DFT results

We ran r2SCAN+rVV10 on the reaction [C2H3O2]H* + Ru(EtCp)2 → [C2H3O2]Ru(EtCp)* + EtCpH (Ru(EtCp)2 = bis(ethylcyclopentadienyl)ruthenium) at a full inhibitor layer of acetic acid (bound by AcOH + OH* → C2H3O2* + H2O; 3.9 per nm²) on amorphous Ta$_2$O$_5$ with 4.7 OH/nm² (surface cell area 1.27 nm²) (remark: one patch of a glass that a learned potential made; the reference layer relaxed to a lower form; the slab has a lower form) and found that its reacting H-C distance at the transition state is 1.11 Å, its reacting Ru-O distance at the transition state is 2.94 Å, its reacting O-H distance at the transition state is 2.11 Å, its reacting Ru-C distance at the transition state (shortest of 5) is 2.18 Å and its reacting Ru-C distance at the transition state (longest of 5) is 2.43 Å.
When the gas-phase dissociative ionization e⁻ + SiH2(NCMe) → SiH2⁺ + MeCN + 2 e⁻ (NCMe: acetonitrile) is calculated with r2SCAN-D4//ωB97X-D3(BJ) (remark: not checked against measurements), the thermochemical threshold energy at 0 K is 10.02 eV.
We ran RPBE on rescaled rev-vdW-DF2 geometries on a layer of atomic N on the Al-terminated RuAl(100) surface (N coverage of 9.8 atoms/nm²) (remark: the same calculation in rev-vdW-DF2 missed its lab check on pure metals) and found that its mean adsorption energy per N atom (N taken from gaseous NH3 minus 3/2 H2, negative if exothermic) is 0.57 eV.
We ran r2SCAN+rVV10//rev-vdW-DF2 on the reaction NiCp(NO)(g) + 2 SiH3CH3(g) → NiSi2(s) + 1/3 CpH(g) + 2/3 C2H2(g) + HCN(g) + CO(g) + 10/3 H2(g) + 2 CH3(g) (remark: this method missed its lab check, putting depositions too far uphill) and found that its electronic reaction energy is 4.53 eV, its reaction free energy with each gas at 1 bar (200 °C) is 0.49 eV, its reaction free energy with each gas at 1 bar (300 °C) is -0.24 eV and its reaction free energy with each gas at 1 bar (400 °C) is -0.97 eV.